{"formula": "BaB2ZrO6", "sg": "R-3, No. 148", "case": "+2% (0001) biaxial strain, out-of-plane dimension fixed", "xc": "PBEsol", "computed direct band gap [eV]": 3.970}
{"formula": "germanium telluride (GeTe)", "case": "2D slab", "xc": "PBE", "ionization potential (IP) [eV]": 4.28}
{"formula": "NaCoMnO4", "sg": "Pmmn, No. 59", "xc": "PBE+U", "E_form [eV atom⁻¹]": -1.77}
{"formula": "Re3Co3Pt2", "sg": "Amm2, No. 38", "xc": "PBEsol", "mean atomic volume [Å3/atom]": 13.2}
{"formula": "WC-type tantalum carbide", "xc": "LDA", "bulk modulus K [GPa]": 324, "experiment": "TaC (Fm-3m): bulk modulus = 330 GPa"}
{"formula": "WAl5", "sg": "P6_322, No. 182", "xc": "TPSS", "remark": "doubtful: it includes the strain energy of another functional's geometry", "E_form [eV atom⁻¹]": -0.17}
{"formula": "ZrMo3Se3Te5", "sg": "Pm, No. 6", "case": "biaxial ε∥ = +2.25%, (001) plane", "xc": "PBE+D3(BJ)", "mean atomic volume [Å3/atom]": 23.7}
{"formula": "Nb2CoCuSn2", "sg": "P3m1, No. 156", "case": "uniaxially strained by +4.5% along [1-100], zero transverse strain", "xc": "PBEsol", "⟨dNN⟩ [Å]": 2.630, "minimum first-shell distance around Cu [Å]": 2.568, "maximum distance from Cu to its first-shell neighbors [Å]": 2.920}